an O vacancy in amorphous In-Ga-Zn oxide (In:Ga:Zn = 10:1:1) (mean over sites) was studied in HSE06 (relaxed in HSE06) (remark: a learned potential made the glass; not checked against measurements; the RPA puts such levels lower in energy; leaves out sites that trap nothing, so probably too deep for the whole film; some of its traps are shallow in r2SCAN, and may ionise in a larger cell), where its (+2/0) charge transition level below the CBM equals -0.57 eV.

Within HSE06, missing oxygen atom in amorphous Ga-Zn oxide with an Ga-to-Zn atomic ratio of 1:1 (average of 6 sites, O surrounded by 1 Ga + 2 Zn) (remark: a learned potential made the glass; not checked against measurements; the RPA puts such levels lower in energy) is found to have a (+2/0) charge transition level below the CBM of 0.27 eV and a trap depth below E$_{C}$ of the (+2/0) level, after any downhill migration hop in each charge state of 0.26 eV.

Within HSE06, the carbon interstitial in 2H-MoS$_{2}$ (space group P6$_{3}$/mmc) (remark: a lower state may be missing; this method missed its lab check) is found to have a (0/-1) charge transition level below the CBM of 0.61 eV.

Within HSE06 (relaxed in HSE06), H interstitial in amorphous SnO$_{2}$ (realization no. 5 of the 156-atom cell) (remark: a learned potential made the glass; not checked against measurements; the RPA puts such levels lower in energy) is found to have a (+1/-1) transition level below the conduction band minimum (most stable site for each charge state, hydride only for charge -1) of -1.27 eV and a depth of the thermodynamic transition level ε(+1/-1) below the CBM, using the most stable site for each charge of -0.63 eV.

an interstitial H atom in amorphous InGaSnZnO of composition In:Ga:Sn:Zn = 2:1:1:2 (realization no. 3 of the 145-atom cell) was studied in HSE06 (remark: a learned potential made the glass; not checked against measurements; the RPA puts such levels lower in energy), where its (+1/-1) transition level below the conduction band minimum (most stable site for each charge state, hydride only for charge -1) equals -0.75 eV and its depth of the thermodynamic transition level ε(+1/-1) below the CBM, using the most stable site for each charge equals -0.34 eV.

Within HISS, substitutional N on the O site in amorphous Ga-Zn-O (Ga:Zn = 2:1) (3-fold O site, pre-defect distances 1.80/1.84 Å to Ga and 2.13 Å to Zn) (remark: a learned potential made the glass; not checked against measurements, and a related check on crystals missed; one site in one model) is found to have a (+1/-1) charge transition level below the CBM of 1.84 eV and a (+1/-1) charge transition level above the VBM of 1.96 eV.

Within HISS, amorphous indium silicon oxide (In:Si = 5:1 in atomic ratio) with interstitial hydrogen (realization no. 1 of the 155-atom cell) (remark: a learned potential made the glass; not checked against measurements) is found to have a (+1/-1) transition level below the conduction band minimum (most stable site for each charge state, hydride only for charge -1) of -0.49 eV and a depth of the thermodynamic transition level ε(+1/-1) below the CBM, using the most stable site for each charge of -0.38 eV.

O interstitial in amorphous In$_{2}$O$_{3}$ (where at net charge 0 the defect is a peroxide dumbbell, its two O ends bound to In at 2.17/2.46/2.46 Å and 2.12/2.22 Å respectively) was studied in HSE06 (relaxed in HSE06) (remark: a learned potential made the glass; not checked against measurements, and a related check on crystals missed; the RPA puts such levels lower in energy; one site in one model; may include the glass's own relaxation; includes a lasting rearrangement of the glass), where its (0/-2) charge transition level below the CBM equals 0.74 eV.